Simulation summary

[r2SCAN on r2SCAN+rVV10 geometries] (0001)-oriented β-Si3N4 with surface concentrations of 6.0 × 10¹⁴ NH2/cm² and 6.0 × 10¹⁴ NH/cm², C atom (in C4H11NSi; bonded to 2 H, N and C) of the adsorbed product of the step N-SiH2(NEt2)* + H → N-SiH2(NEtCHMe)* + H2 (earlier: SiH2(NEt2)2 binds at N-H and loses NEt2 as HNEt2), adsorption density 0.67 nm⁻² (remark: the product may have lower forms): Bader charge of C (ground state) = 0.39 e, Bader charge of C (with the core hole, counting its charge) = -0.74 e, adsorbate's gain of Bader electrons with the core hole (which overstates the charge transfer) = 0.09
[RPBE//rev-vdW-DF2] MoSi2(110) surface step SiCl2OH(a) → SiClOH(a) + Cl(a) (tetragonal phase, Mo/Si-terminated) (remark: the saddle is mainly another motion than the bond's breaking; the top lies below the separated reactants or products): activation barrier from the adsorbed reactant = -0.04 eV